DFT results

We ran rev-vdW-DF2 on a sheet of Ge6SnTe8 (R-3) (2 layers) and found that its ionization energy is 5.22 eV.
When the (010) surface plane of CsAu₂P (Cmcm, orthorhombic) (14.4 Å slab) is calculated with GGA-PBEsol, the ionization energy is 3.34 eV.
When the (10-10) surface of NaICl2 (P63/mmc) (3.8 Å film) is calculated with GGA-PBEsol, the ionization energy is 5.90 eV.
When the (001) surface plane of BaMgO₂ (Pnma, orthorhombic) (6.0 Å slab) is calculated with HISS+SOC, the ionization energy is 6.20 eV.